Relaxed structures from a DFT study of the reaction Sn(NMe2)4 → Sn(NMe2)3* + NMe2* (dissociative adsorption) on bare anatase TiO2(101)

They can include metastable forms, forms that only their symmetry keeps from distorting, and reference structures, such as a clean host or a free molecule. Many lattices were held, and may come from another functional. Learned potentials proposed many of the starting structures, and made any amorphous part.

A slab (8 C, 24 H, 4 N, 96 O, 1 Sn and 48 Ti atoms), relaxed in r2SCAN+rVV10 with the first 36 atoms held:
181
Lattice="11.3252 0 0 0 10.2475 0 0 0 32.5" pbc="T T F"
O 3.773 1.525 6
O 7.548 1.525 6
O 11.323 1.525 6
O 1.886 6.649 6
O 5.661 6.649 6
O 9.436 6.649 6
O 1.886 3.627 6.66
O 5.661 3.627 6.66
O 9.436 3.627 6.66
O 3.773 8.751 6.66
O 7.548 8.751 6.66
O 11.323 8.751 6.66
Ti 3.774 3.12 6.878
Ti 7.549 3.12 6.878
Ti 11.324 3.12 6.878
Ti 1.886 8.243 6.878
Ti 5.661 8.243 6.878
Ti 9.436 8.243 6.878
Ti 3.773 0.345 7.408
Ti 7.548 0.345 7.408
Ti 11.323 0.345 7.408
O 3.773 5.083 7.402
O 7.548 5.083 7.402
O 11.324 5.083 7.402
Ti 1.885 5.469 7.408
Ti 5.66 5.469 7.408
Ti 9.435 5.469 7.408
O 1.886 10.207 7.402
O 5.661 10.207 7.402
O 9.436 10.207 7.402
O 3.774 2.171 8.378
O 7.549 2.171 8.378
O 11.324 2.171 8.378
O 1.886 7.295 8.378
O 5.661 7.295 8.378
O 9.436 7.295 8.378
O 3.773 10.167 9.449
O 7.549 10.167 9.449
O 1.886 5.035 9.459
O 5.661 5.039 9.452
O 9.437 5.036 9.457
O -0.001 10.167 9.452
Ti 0.001 1.672 10.319
Ti 3.774 1.675 10.319
Ti 7.549 1.675 10.319
Ti 1.886 6.782 10.317
Ti 5.662 6.796 10.322
Ti 9.438 6.782 10.315
O 1.887 2.072 10.37
O 5.661 2.074 10.368
O 9.437 2.071 10.369
O 3.772 7.192 10.371
O 7.551 7.192 10.37
O 11.324 7.191 10.373
O 1.885 8.688 10.938
O 5.661 8.689 10.935
O 9.437 8.689 10.938
O 0 3.563 10.954
O 3.774 3.564 10.956
O 7.549 3.564 10.954
Ti 1.886 3.943 11.019
Ti 9.438 3.939 11.016
Ti 5.661 3.954 10.993
Ti 3.769 9.073 10.983
Ti 7.552 9.073 10.983
Ti 11.323 9.072 10.989
O 0.001 0.619 11.846
O 3.771 0.616 11.841
O 7.551 0.615 11.84
O 1.884 5.729 11.846
O 5.662 5.736 11.843
O 9.437 5.73 11.844
O 3.776 8.668 12.949
O 7.546 8.666 12.949
O 1.88 3.52 12.993
O 5.661 3.535 12.968
O 9.445 3.52 12.983
O 11.324 8.671 12.955
Ti 0.002 0.215 13.804
Ti 3.771 0.21 13.8
Ti 7.549 0.21 13.799
Ti 1.885 5.295 13.805
Ti 5.662 5.326 13.814
Ti 9.437 5.3 13.793
O 1.886 0.595 13.871
O 5.66 0.592 13.86
O 9.439 0.596 13.864
O 3.773 5.706 13.852
O 7.549 5.705 13.854
O 11.324 5.699 13.864
O 1.884 7.203 14.409
O 5.661 7.202 14.425
O 9.438 7.203 14.41
O 0.001 2.069 14.503
O 3.776 2.075 14.461
O 7.546 2.077 14.452
Ti 5.66 2.484 14.491
Ti -0.001 7.593 14.461
Ti 3.764 7.595 14.458
Ti 7.558 7.599 14.46
Ti 1.89 2.465 14.583
Ti 9.434 2.456 14.569
O 9.425 4.25 15.35
O 3.762 9.362 15.338
O 7.564 9.364 15.337
O 11.324 9.366 15.343
O 5.654 4.245 15.359
O 1.9 4.25 15.365
O 5.666 2.009 16.442
O 0.001 7.143 16.408
O 3.756 7.125 16.402
O 7.56 7.131 16.407
O 1.923 2.009 16.525
O 9.399 2.006 16.501
Ti 9.44 3.842 17.342
O 11.323 4.268 17.336
Ti 3.776 8.973 17.343
Ti 11.321 8.989 17.336
O 5.664 9.367 17.336
Ti 1.871 3.827 17.384
Ti 5.659 3.839 17.401
O 3.772 4.219 17.422
O 7.543 4.23 17.399
Ti 7.552 8.973 17.352
O 1.888 9.381 17.416
O 9.434 9.389 17.405
Ti 5.663 1.058 17.933
Ti 3.766 6.182 17.899
Ti 7.551 6.186 17.903
Ti 11.323 6.192 17.905
Ti 1.892 1.044 18.141
Ti 9.426 1.058 18.13
O 1.887 5.709 18.145
O 5.66 5.681 18.142
O 9.432 5.704 18.139
O 3.797 0.542 18.196
O 7.529 0.544 18.209
O 11.322 0.555 18.194
O 5.664 2.657 18.824
O 9.509 2.779 18.813
O 3.822 7.79 18.765
O 7.522 7.794 18.774
O 11.309 7.805 18.772
O 1.783 2.761 18.857
H 0.44 4.839 20.188
H 10.096 4.225 20.316
H 1.141 8.822 20.313
H 10.109 8.909 20.272
H 2.891 9.007 20.252
N 1.851 0.584 20.38
N 9.504 0.702 20.372
H 8.37 9.179 20.378
H 3.909 0.829 20.711
C 1.98 9.396 20.71
C 9.341 9.527 20.742
H 7.472 1.099 20.752
H 2.982 2.336 20.776
H 8.517 2.524 20.847
C 10.981 4.49 20.888
C 2.972 1.283 21.049
C 8.449 1.463 21.082
Sn 0.036 1.413 21.18
H 10.736 5.334 21.55
N 0.113 3.38 21.696
H 2.062 9.251 21.793
H 9.366 9.395 21.829
H 2.108 4.131 21.882
H 2.915 1.17 22.14
H 8.525 1.313 22.168
C 1.268 3.765 22.495
H 0.209 8.852 22.616
N 11.289 0.656 23.078
H 1.623 2.934 23.108
H 0.977 4.58 23.174
C 0.03 9.509 23.466
H 10.675 2.511 23.863
H 10.411 9.183 23.935
C 10.817 1.477 24.178
H 0.83 9.334 24.204
H 9.855 1.105 24.57
H 0.206 1.466 25.018

A slab (8 C, 24 H, 4 N, 96 O, 1 Sn and 48 Ti atoms), relaxed in r2SCAN+rVV10 with the first 36 atoms held:
181
Lattice="11.3252 0 0 0 10.2475 0 0 0 32.5" pbc="T T F"
O 3.773 1.525 6
O 7.548 1.525 6
O 11.323 1.525 6
O 1.885 6.649 6
O 5.661 6.649 6
O 9.436 6.649 6
O 1.886 3.627 6.66
O 5.661 3.627 6.66
O 9.436 3.627 6.66
O 3.773 8.751 6.66
O 7.548 8.751 6.66
O 11.323 8.751 6.66
Ti 3.774 3.12 6.878
Ti 7.549 3.12 6.878
Ti 11.324 3.12 6.878
Ti 1.886 8.243 6.878
Ti 5.661 8.243 6.878
Ti 9.436 8.243 6.878
Ti 3.773 0.345 7.408
Ti 7.548 0.345 7.408
Ti 11.323 0.345 7.408
O 3.773 5.083 7.402
O 7.548 5.083 7.402
O 11.323 5.083 7.402
Ti 1.885 5.469 7.408
Ti 5.66 5.469 7.408
Ti 9.435 5.469 7.408
O 1.886 10.207 7.402
O 5.661 10.207 7.402
O 9.436 10.207 7.402
O 3.773 2.171 8.378
O 7.549 2.171 8.378
O 11.324 2.171 8.378
O 1.886 7.295 8.378
O 5.661 7.295 8.378
O 9.436 7.295 8.378
O 9.436 5.042 9.447
O 1.888 5.045 9.452
O 5.66 5.044 9.451
O 0.001 10.157 9.465
O 3.772 10.157 9.466
O 7.547 10.16 9.453
Ti 3.775 1.634 10.314
Ti 0.004 1.651 10.32
Ti 7.542 1.669 10.321
Ti 1.888 6.806 10.31
Ti 5.66 6.799 10.319
Ti 9.437 6.793 10.3
O 1.888 2.064 10.371
O 5.658 2.065 10.372
O 9.438 2.06 10.367
O 3.772 7.195 10.377
O 7.551 7.195 10.372
O 11.323 7.194 10.376
O 0.002 3.562 10.925
O 3.772 3.565 10.943
O 7.547 3.561 10.93
Ti 1.892 3.938 10.979
Ti 5.651 3.946 10.986
Ti 9.441 3.921 10.989
O 1.883 8.684 10.962
O 5.662 8.687 10.959
O 9.437 8.687 10.956
Ti 7.55 9.077 10.998
Ti 11.32 9.068 11.031
Ti 3.774 9.06 11.065
O 7.551 0.613 11.844
O 1.89 5.742 11.844
O 5.653 5.741 11.843
O 9.439 5.733 11.832
O 0.003 0.611 11.858
O 3.771 0.612 11.853
O 9.446 3.521 12.943
O 1.865 3.548 12.954
O 5.675 3.551 12.953
O 0.003 8.651 13.003
O 3.767 8.658 13.006
O 7.547 8.666 12.972
Ti 9.437 5.34 13.73
Ti 3.782 0.136 13.815
Ti 0.003 0.169 13.825
Ti 7.537 0.205 13.819
Ti 5.652 5.344 13.795
Ti 1.894 5.371 13.76
O 1.886 0.576 13.878
O 5.661 0.573 13.864
O 9.443 0.581 13.86
O 0 5.715 13.877
O 3.772 5.724 13.883
O 7.546 5.723 13.859
O 3.777 2.091 14.369
O 7.542 2.078 14.423
Ti 1.907 2.457 14.442
O 0.008 2.068 14.477
Ti 9.444 2.432 14.5
Ti 5.643 2.479 14.462
O 1.883 7.199 14.485
O 5.661 7.207 14.455
O 9.434 7.198 14.456
Ti 7.548 7.609 14.492
Ti 11.316 7.58 14.585
Ti 3.778 7.566 14.695
O 5.626 4.239 15.344
O 1.934 4.255 15.337
O 9.431 4.25 15.275
O 3.784 9.396 15.396
O 7.562 9.388 15.369
O 11.311 9.37 15.387
O 2.011 2.039 16.418
O 5.608 1.997 16.413
O 7.505 7.181 16.432
O 9.374 2.029 16.461
O 0 7.146 16.517
O 3.785 7.16 16.538
Ti 9.404 3.926 17.159
Ti 1.852 3.951 17.223
O 0.004 4.305 17.218
Ti 5.636 3.865 17.343
O 7.543 4.223 17.33
Ti 0.004 8.911 17.395
Ti 3.794 8.851 17.414
Ti 7.531 8.98 17.405
O 1.898 9.363 17.406
O 5.66 9.361 17.448
O 3.746 4.212 17.516
O 9.442 9.392 17.458
Ti 1.937 1.011 17.847
Ti 5.64 1.085 17.926
Ti 7.522 6.198 17.906
Ti 9.45 1.015 18.042
O 9.396 5.722 18.006
O 0.036 0.573 18.075
O 5.707 5.667 18.128
Ti 11.292 6.133 18.126
O 3.759 0.618 18.222
O 7.552 0.587 18.182
O 1.833 5.643 18.194
Ti 3.774 6.067 18.477
O 9.667 2.903 18.708
O 1.533 2.654 18.824
O 5.727 2.682 18.783
O 7.565 7.793 18.814
O 11.312 7.808 18.875
O 3.756 7.855 18.921
H 3.654 3.485 19.952
Sn 11.235 2.825 20.061
N 9.821 1.039 20.241
N 11.008 4.979 20.224
H 8.897 4.716 20.267
N 3.908 5.548 20.308
H 11.32 9.804 20.398
H 8.117 2.28 20.496
H 1.693 5.435 20.707
H 9.455 6.351 20.682
H 9.681 9.235 20.721
H 2.573 1.463 20.845
C 3.934 4.167 20.753
C 9.673 5.281 20.787
C 10.371 10.079 20.857
H 7.884 0.586 20.958
C 8.597 1.421 20.969
H 4.94 3.888 21.099
C 0.693 5.598 21.106
H 0.516 6.681 21.138
H 4.179 7.478 21.08
C 4.229 6.439 21.402
H 3.23 4.026 21.588
C 2.034 1.478 21.797
N 0.996 2.489 21.783
H 5.241 6.232 21.785
H 9.626 5.035 21.858
H 10.524 10.221 21.935
H 1.666 0.46 22.01
H 8.814 1.657 22.021
H 0.645 5.207 22.13
H 3.53 6.284 22.24
H 2.773 1.723 22.575
C 0.286 2.554 23.045
H 10.811 3.301 23.008
H 11.16 1.596 23.356
H 0.977 2.857 23.847

A slab (8 C, 24 H, 4 N, 96 O, 1 Sn and 48 Ti atoms), relaxed in r2SCAN+rVV10 with the first 36 atoms held:
181
Lattice="11.3252 0 0 0 10.2475 0 0 0 32.5" pbc="T T F"
O 3.773 1.525 6
O 7.548 1.525 6
O 11.323 1.525 6
O 1.885 6.649 6
O 5.661 6.649 6
O 9.436 6.649 6
O 1.886 3.627 6.66
O 5.661 3.627 6.66
O 9.436 3.627 6.66
O 3.773 8.751 6.66
O 7.548 8.751 6.66
O 11.323 8.751 6.66
Ti 3.774 3.12 6.878
Ti 7.549 3.12 6.878
Ti 11.324 3.12 6.878
Ti 1.886 8.243 6.878
Ti 5.661 8.243 6.878
Ti 9.436 8.243 6.878
Ti 3.773 0.345 7.408
Ti 7.548 0.345 7.408
Ti 11.323 0.345 7.408
O 3.773 5.083 7.402
O 7.548 5.083 7.402
O 11.323 5.083 7.402
Ti 1.885 5.469 7.408
Ti 5.66 5.469 7.408
Ti 9.435 5.469 7.408
O 1.886 10.207 7.402
O 5.661 10.207 7.402
O 9.436 10.207 7.402
O 3.773 2.171 8.378
O 7.549 2.171 8.378
O 11.324 2.171 8.378
O 1.886 7.295 8.378
O 5.661 7.295 8.378
O 9.436 7.295 8.378
O 5.659 5.045 9.45
O 9.436 5.043 9.448
O 1.888 5.046 9.454
O 0 10.157 9.466
O 3.773 10.158 9.465
O 7.548 10.161 9.453
Ti 3.773 1.637 10.312
Ti 0.004 1.653 10.32
Ti 7.541 1.671 10.321
Ti 1.887 6.805 10.312
Ti 5.66 6.802 10.318
Ti 9.437 6.797 10.3
O 1.887 2.067 10.372
O 5.657 2.067 10.371
O 9.437 2.062 10.367
O 3.772 7.197 10.374
O 7.551 7.197 10.369
O 11.323 7.196 10.375
O 0.001 3.564 10.925
O 3.771 3.566 10.943
O 7.546 3.563 10.928
Ti 1.89 3.942 10.985
Ti 5.65 3.947 10.985
Ti 9.44 3.924 10.988
O 1.883 8.686 10.961
O 5.663 8.688 10.958
O 9.437 8.688 10.957
Ti 7.55 9.078 10.997
Ti 11.323 9.07 11.033
Ti 3.774 9.059 11.062
O 7.546 0.615 11.843
O 1.888 5.746 11.847
O 5.653 5.744 11.841
O 9.44 5.737 11.833
O 0.001 0.612 11.858
O 3.768 0.615 11.85
O 9.445 3.526 12.943
O 1.861 3.555 12.958
O 5.674 3.557 12.95
O 0.004 8.652 13.008
O 3.767 8.66 13
O 7.55 8.668 12.972
Ti 9.439 5.347 13.731
Ti 3.775 0.143 13.803
Ti 0.001 0.172 13.826
Ti 7.535 0.211 13.817
Ti 1.892 5.375 13.769
Ti 5.653 5.351 13.791
O 1.883 0.582 13.881
O 5.657 0.577 13.863
O 9.439 0.586 13.857
O -0.001 5.721 13.884
O 3.771 5.731 13.879
O 7.547 5.727 13.858
O 3.774 2.097 14.362
O 7.538 2.083 14.416
Ti 1.904 2.466 14.45
O 5.663 7.214 14.444
O 0.005 2.075 14.474
Ti 9.442 2.438 14.497
Ti 5.639 2.481 14.457
O 1.882 7.202 14.499
O 9.433 7.201 14.462
Ti 7.548 7.614 14.493
Ti 11.315 7.589 14.597
Ti 3.78 7.567 14.695
O 5.621 4.246 15.343
O 1.937 4.263 15.344
O 9.426 4.254 15.278
O 3.773 9.4 15.385
O 7.559 9.389 15.368
O 11.296 9.378 15.388
O 5.604 2.005 16.403
O 2.005 2.053 16.421
O 7.495 7.178 16.437
O 9.369 2.034 16.457
O 3.819 7.164 16.536
O 11.317 7.158 16.533
Ti 9.405 3.943 17.161
Ti 1.857 3.969 17.243
O 0.004 4.332 17.214
Ti 5.624 3.869 17.331
O 7.536 4.238 17.331
Ti 3.776 8.881 17.389
Ti 11.322 8.916 17.407
Ti 7.526 8.986 17.403
O 1.876 9.395 17.372
O 5.653 9.363 17.446
O 3.749 4.227 17.528
O 9.437 9.396 17.459
Ti 1.926 1.029 17.852
Ti 5.631 1.083 17.912
Ti 7.525 6.205 17.915
Ti 9.44 1.026 18.032
O 9.39 5.73 18.024
O 0.022 0.589 18.106
O 3.751 0.626 18.2
O 7.544 0.592 18.17
O 1.843 5.659 18.226
O 5.694 5.666 18.169
Ti 11.302 6.138 18.152
Ti 3.801 6.109 18.493
O 9.662 2.9 18.699
O 1.525 2.68 18.812
O 5.716 2.675 18.772
O 7.558 7.802 18.817
O 0.001 7.819 18.891
O 3.655 7.905 18.889
Sn 11.216 2.777 20.058
N 11.019 4.955 20.199
N 9.783 1.057 20.276
H 5.081 3.94 20.264
H 8.904 4.75 20.268
N 4.024 5.768 20.378
H 8.091 2.323 20.487
H 11.258 9.8 20.467
H 9.588 9.235 20.621
H 1.727 5.222 20.708
H 2.853 2.759 20.827
C 9.706 5.252 20.813
H 9.517 6.333 20.796
H 7.802 0.616 20.858
C 8.527 1.435 20.949
C 4.96 4.801 20.916
C 10.277 10.056 20.864
H 2.973 7.478 21.025
H 5.953 5.267 21.06
C 0.739 5.469 21.1
H 0.659 6.561 21.167
C 3.698 6.755 21.393
N 1.009 2.22 21.685
H 4.602 7.301 21.704
C 2.4 2.608 21.808
H 4.625 4.448 21.901
H 9.673 4.92 21.863
H 8.677 1.621 22.022
H 10.349 10.127 21.957
H 0.642 5.058 22.115
H 2.962 1.814 22.323
H 3.289 6.258 22.286
H 2.531 3.534 22.393
H 10.625 1.898 22.875
C 0.363 2.127 22.978
H 0.817 1.322 23.576
H 0.451 3.057 23.568

A slab (8 C, 24 H, 4 N, 96 O, 1 Sn and 48 Ti atoms), relaxed in r2SCAN+rVV10 with the first 36 atoms held:
181
Lattice="11.3252 0 0 0 10.2475 0 0 0 32.5" pbc="T T F"
O 3.773 1.525 6
O 7.548 1.525 6
O 11.323 1.525 6
O 1.886 6.649 6
O 5.661 6.649 6
O 9.436 6.649 6
O 1.886 3.627 6.66
O 5.661 3.627 6.66
O 9.436 3.627 6.66
O 3.773 8.751 6.66
O 7.548 8.751 6.66
O 11.323 8.751 6.66
Ti 3.774 3.12 6.878
Ti 7.549 3.12 6.878
Ti 11.324 3.12 6.878
Ti 1.886 8.243 6.878
Ti 5.661 8.243 6.878
Ti 9.436 8.243 6.878
Ti 3.773 0.345 7.408
Ti 7.548 0.345 7.408
Ti 11.323 0.345 7.408
O 3.773 5.083 7.402
O 7.548 5.083 7.402
O 11.324 5.083 7.402
Ti 1.885 5.469 7.408
Ti 5.66 5.469 7.408
Ti 9.435 5.469 7.408
O 1.886 10.207 7.402
O 5.661 10.207 7.402
O 9.436 10.207 7.402
O 3.774 2.171 8.378
O 7.549 2.171 8.378
O 11.324 2.171 8.378
O 1.886 7.295 8.378
O 5.661 7.295 8.378
O 9.436 7.295 8.378
O 9.436 5.043 9.447
O 1.888 5.046 9.451
O 5.66 5.045 9.451
O 0 10.157 9.465
O 3.773 10.157 9.466
O 7.547 10.16 9.453
Ti 3.776 1.636 10.314
Ti 0.005 1.652 10.32
Ti 7.542 1.671 10.321
Ti 1.889 6.809 10.31
Ti 5.66 6.801 10.319
Ti 9.437 6.796 10.299
O 1.888 2.066 10.37
O 5.658 2.067 10.37
O 9.438 2.061 10.366
O 3.772 7.198 10.374
O 7.551 7.198 10.369
O 11.322 7.196 10.374
O 0.002 3.563 10.925
O 3.772 3.565 10.944
O 7.547 3.562 10.93
Ti 1.892 3.94 10.978
Ti 5.651 3.948 10.986
Ti 9.441 3.922 10.988
O 1.883 8.685 10.965
O 5.663 8.687 10.962
O 9.437 8.687 10.959
Ti 7.549 9.079 10.998
Ti 11.32 9.07 11.032
Ti 3.773 9.062 11.064
O 7.551 0.615 11.843
O 1.89 5.745 11.843
O 5.652 5.744 11.842
O 9.439 5.735 11.831
O 0.003 0.612 11.857
O 3.772 0.614 11.852
O 9.445 3.523 12.941
O 1.864 3.552 12.952
O 5.675 3.555 12.952
O 0.003 8.652 13.004
O 3.768 8.659 13.007
O 7.547 8.668 12.973
Ti 9.437 5.346 13.729
Ti 3.781 0.138 13.815
Ti 0.003 0.172 13.825
Ti 7.536 0.209 13.819
Ti 5.652 5.347 13.795
Ti 1.894 5.374 13.759
O 1.886 0.577 13.877
O 5.66 0.576 13.863
O 9.442 0.584 13.858
O 0 5.72 13.875
O 3.771 5.729 13.881
O 7.546 5.728 13.857
O 3.777 2.094 14.367
O 7.541 2.081 14.423
Ti 1.906 2.46 14.44
O 0.008 2.071 14.476
Ti 9.443 2.436 14.496
Ti 5.641 2.481 14.463
O 1.883 7.201 14.489
O 5.66 7.209 14.458
O 9.434 7.2 14.457
Ti 7.547 7.612 14.493
Ti 11.316 7.584 14.586
Ti 3.778 7.57 14.695
O 5.624 4.243 15.343
O 1.934 4.258 15.335
O 9.431 4.255 15.272
O 3.784 9.4 15.396
O 7.562 9.392 15.369
O 11.309 9.374 15.387
O 2.011 2.042 16.415
O 5.606 2.001 16.412
O 7.505 7.186 16.432
O 9.373 2.035 16.46
O 3.785 7.165 16.542
O 11.323 7.151 16.519
Ti 9.405 3.933 17.155
Ti 1.852 3.957 17.222
O 0.003 4.314 17.213
Ti 5.636 3.872 17.343
O 7.543 4.229 17.328
Ti 0.002 8.915 17.397
Ti 3.792 8.854 17.417
Ti 7.53 8.986 17.405
O 1.896 9.368 17.403
O 3.746 4.219 17.515
O 5.658 9.365 17.451
O 9.442 9.398 17.456
Ti 1.936 1.016 17.844
Ti 5.638 1.09 17.925
Ti 7.522 6.203 17.907
Ti 9.448 1.021 18.04
O 9.395 5.726 18.01
O 0.036 0.579 18.082
O 5.707 5.671 18.131
Ti 11.292 6.137 18.128
O 3.757 0.623 18.223
O 7.55 0.593 18.18
O 1.832 5.648 18.195
Ti 3.773 6.072 18.479
O 9.672 2.91 18.704
O 1.534 2.663 18.816
O 5.727 2.686 18.782
O 7.567 7.799 18.814
O 11.312 7.813 18.878
O 3.75 7.862 18.926
H 3.665 3.486 19.946
Sn 11.235 2.825 20.056
N 9.805 1.049 20.24
N 11.009 4.978 20.232
H 8.898 4.72 20.274
N 3.904 5.551 20.309
H 11.29 9.8 20.403
H 8.116 2.311 20.491
H 1.694 5.438 20.707
H 9.461 6.351 20.698
H 9.644 9.244 20.71
H 2.552 1.386 20.811
C 3.933 4.168 20.751
C 9.676 5.28 20.798
H 7.859 0.62 20.95
C 10.34 10.082 20.856
C 8.583 1.445 20.965
H 4.938 3.895 21.106
C 0.696 5.595 21.112
H 4.16 7.481 21.088
H 0.515 6.677 21.151
C 4.212 6.441 21.407
H 3.223 4.019 21.579
C 2.03 1.433 21.772
N 1.011 2.464 21.762
H 5.222 6.238 21.798
H 9.629 5.026 21.867
H 10.485 10.218 21.936
H 1.643 0.428 22.01
H 8.801 1.678 22.017
H 0.655 5.199 22.134
H 3.508 6.281 22.24
H 2.79 1.676 22.532
C 0.307 2.539 23.025
H 10.837 3.292 22.989
H 11.174 1.585 23.34
H 1.002 2.839 23.826
